With r²SCAN+rVV10, we obtain for an isolated slab with 6 metal-atom layers built from bulk ferroelectric Pca21 Hf0.5Zr0.5O2 in the (011) orientation (polar axis c, Hf and Zr in alternate planes, with 3 H2O taken up on each face and 1 × (H⁺ taken off on the positive face and H⁺ added on the negative face) per 37 Å² cell) (remark: not checked against measurements) a mean bond length of H2O bound to 1 cation (at the polarization's positive face) of 2.20 Å and a mean Bader charge of H2O bound to 1 cation (at the polarization's positive face) of 0.00 e.